{"compound": "Zn₂InGaO₅", "space_group": "P6₃/mmc", "method": "r²SCAN", "compression modulus [GPa]": 173}
{"compound": "V₄Al₂CN", "space_group": "P-3m1", "system": "(01-11) facet", "method": "r²SCAN", "surface energy [J/m^2]": 2.35}